| crystal | space group | system | functional | remark | change in the ideal tensile strength from the pure host's [%] |
|---|---|---|---|---|---|
| InP | F-43m, no. 216 | periodically ordered alloy containing 1 N_P per 8 P lattice sites, neutral In8P7N cell of symmetry F-43m, in tension along [111], other stresses relaxed | DFT (r2SCAN) | not checked against measurements; the functionals may not fail in the same way; earlier instabilities weren't tested | -20.6 |